{"formula": "SrLa2Al3O9", "sg": "P-3m1", "xc": "r2SCAN", "mass density [g/cm3]": 6.00, "energy relative to competing phases [meV atom⁻¹]": 28, "crystal binding energy relative to isolated atoms [eV atom⁻¹]": 6.43, "DOS at the Fermi level [per eV per atom]": 0.37}
{"formula": "Sr4Mg3NiO4", "sg": "P-4m2", "xc": "r²SCAN+rVV10", "mass density [g/cm3]": 4.25, "energy relative to competing phases [meV atom⁻¹]": 177, "crystal binding energy relative to isolated atoms [eV atom⁻¹]": 4.35, "DOS at the Fermi level [per eV per atom]": 0.26}
{"formula": "Tl2Ho5In(AsO4)8", "sg": "Pmm2", "xc": "r²SCAN+rVV10", "mass density [g/cm3]": 6.70, "energy relative to competing phases [meV atom⁻¹]": 22}
{"formula": "Zr6Al4N3", "sg": "C2/m", "xc": "r2SCAN", "mass density [g/cm3]": 5.69, "energy relative to competing phases [meV atom⁻¹]": 74, "crystal binding energy relative to isolated atoms [eV atom⁻¹]": 5.98, "DOS at the Fermi level [per eV per atom]": 0.34}
{"formula": "NaMoO3", "sg": "Pnma", "xc": "r2SCAN", "mass density [g/cm3]": 4.90, "crystal binding energy relative to isolated atoms [eV atom⁻¹]": 5.24, "DOS at the Fermi level [per eV per atom]": 0.225}
{"formula": "AlF4", "sg": "I41/amd", "xc": "r2SCAN", "mass density [g/cm3]": 3.03, "energy relative to competing phases [meV atom⁻¹]": 13, "crystal binding energy relative to isolated atoms [eV atom⁻¹]": 4.50}
{"formula": "GaHfSe3", "sg": "R3m", "xc": "r²SCAN+rVV10", "mass density [g/cm3]": 6.73, "energy relative to competing phases [meV atom⁻¹]": 157, "crystal binding energy relative to isolated atoms [eV atom⁻¹]": 4.61, "DOS at the Fermi level [per eV per atom]": 0.49}
{"formula": "SnGe2S5", "sg": "I41md", "xc": "r²SCAN+rVV10", "mass density [g/cm3]": 3.58, "energy relative to competing phases [meV atom⁻¹]": 25, "crystal binding energy relative to isolated atoms [eV atom⁻¹]": 3.78}
{"formula": "CuAl2PN4", "sg": "Pmn21", "xc": "r2SCAN", "mass density [g/cm3]": 4.23, "energy relative to competing phases [meV atom⁻¹]": -43, "crystal binding energy relative to isolated atoms [eV atom⁻¹]": 5.20}
{"formula": "LaTaC2", "sg": "R-3m", "xc": "r²SCAN+rVV10", "mass density [g/cm3]": 9.85, "energy relative to competing phases [meV atom⁻¹]": 177, "crystal binding energy relative to isolated atoms [eV atom⁻¹]": 7.32, "DOS at the Fermi level [per eV per atom]": 0.24}
{"formula": "RbHfAsS", "sg": "Pmmn", "xc": "r2SCAN", "mass density [g/cm3]": 5.03, "crystal binding energy relative to isolated atoms [eV atom⁻¹]": 4.56, "DOS at the Fermi level [per eV per atom]": 0.005}
{"formula": "CaYScO4", "sg": "Pnma", "xc": "r2SCAN", "mass density [g/cm3]": 4.44, "energy relative to competing phases [meV atom⁻¹]": 35, "crystal binding energy relative to isolated atoms [eV atom⁻¹]": 6.73}